First-principles data

Be on Al's site next to Y on Al's site in wurtzite AlN (space group P63mc) (charge 0, spin 1/2, about C1 symmetry, nucleus: N with 4 Al at 1.85 to 1.90 Å, 2.83 Å from the atom with the most spin) was studied in HSE, where its ¹⁴N A-tensor eigenvalue of smallest magnitude equals -0.63 MHz, its ¹⁴N principal hyperfine coupling constant (middle by magnitude) equals -0.64 MHz, its largest-magnitude principal value of the ¹⁴N hyperfine tensor equals 4.06 MHz and its core spin-polarisation contribution to the ¹⁴N Fermi contact term equals -1.39 MHz.
The Au_i defect in wurtzite GaN (space group P63mc, No. 186) (charge 0, spin 1/2, about C1 symmetry, nucleus: N with 3 Ga at 1.92 to 1.95 Å and 1 Au at 2.04 Å, 2.7 Å from the atom with the most spin) was studied in HSE, where its ¹⁴N A-tensor eigenvalue of smallest magnitude equals 26.4 MHz, its ¹⁴N principal hyperfine coupling constant (middle by magnitude) equals 26.5 MHz, its largest-magnitude principal value of the ¹⁴N hyperfine tensor equals 44.6 MHz and its core spin-polarisation contribution to the ¹⁴N Fermi contact term equals -5.75 MHz.